crystal  symmetry  theory  remark  theoretical bandgap [eV]
tetragonal MgBO2F  I-42m, #121  DFT-r2SCAN  -  4.8
monoclinic V2MoO8  C2/m, #12  DFT-HSE06  -  0.8
rhombohedral Bi3SbPo2Te4  R-3m, #166  r2SCAN+rVV10  without spin-orbit coupling  0.2
monoclinic K5Ag6TbCu2F32  P2, #3  DFT-HSE06  4f levels left out  3.7
orthorhombic ZnPdGa2Te5  Pnc2, #30  r2SCAN+rVV10  -  0.8
orthorhombic NiV2O5  Cmcm, #63  r2SCAN+U  -  1.1
triclinic SrCu4O3  P-1, #2  DFT-r2SCAN  -  1.4
orthorhombic Be4NiO5  Pmn2_1, #31  DFT-r2SCAN  -  1.6
rhombohedral CaMgZr2N4  R-3m, #166  DFT-HSE06  -  1.7
monoclinic Al3Sn2F17  Cm, #8  DFT-HSE06  -  6.3
monoclinic NbWO4  P2_1, #4  DFT-HSE06  -  0.9
triclinic LiMg2CoFeS5  P1, #1  DFT-r2SCAN  -  0.8